First-principles data

When the point defect N<sub>Sb</sub> in aluminium antimonide (q = -1, 1 unpaired spin, defect density 1e20 cm⁻³, without phonon-carrier scattering) is calculated with r2SCAN + T-matrix and Boltzmann transport (remark: this method missed its lab check on dopants that give free carriers; the defect's scattering is probably a little low; leaves out scattering by the defect's spin or reorientation), the decrease in the lattice contribution to the thermal conductivity at 300 K is 63 % and the 300 K thermal resistivity rise due to defects is 27 m K/kW. When the point defect Ta<sub>i</sub> in 4H-carborundum (4H polytype, +3 charge state, defect concentration 1×10²⁰ cm⁻³, free-carrier scattering neglected, directionally averaged) is calculated with HSE06 (partly with r2SCAN force constants) + T-matrix and Boltzmann transport (remark: the same calculation in r2SCAN missed its lab check on dopants that give free carriers; the defect's scattering is probably a little low; from a small supercell, whose images affect the defect strongly), the decrease in the lattice contribution to the thermal conductivity at 300 K is 79 % and the 300 K thermal resistivity rise due to defects is 7.8 m K/kW. When the point defect Gd<sub>In</sub> in rhombohedral IGZO [R3m] (direction-averaged, ordered cell, neutral charge state, n<sub>def</sub> = 1×10^20 cm^-3) is calculated with r2SCAN + T-matrix and Boltzmann transport (remark: this method missed its lab check; the real, disordered material conducts heat much less well; probably a little high, from the phonon mesh), the decrease in the lattice contribution to the thermal conductivity at 300 K is 9.3 % and the 300 K thermal resistivity rise due to defects is 4.3 m K/kW. When Re on C's site in C [Fd-3m] (charge +1, 2 unpaired electrons, no free-carrier scattering, 1e20 defects/cm³) is calculated with r2SCAN + T-matrix and Boltzmann transport (remark: this method missed its lab check on dopants that give free carriers; leaves out scattering by the defect's spin or reorientation), the decrease in the lattice contribution to the thermal conductivity at 300 K is 83 % and the 300 K thermal resistivity rise due to defects is 2.1 m K/kW. When the point defect Pb<sub>Ga</sub> in beta-gallia [C2/m] (octahedral Ga site, +1 charge state, free-carrier scattering neglected, defect concentration 1×10²⁰ cm⁻³, directionally averaged) is calculated with r2SCAN + T-matrix and Boltzmann transport (remark: this method missed its lab check on dopants that give free carriers; the defect's scattering is probably a little low; probably a little high, from the phonon mesh), the decrease in the lattice contribution to the thermal conductivity at 300 K is 25 % and the 300 K thermal resistivity rise due to defects is 18 m K/kW.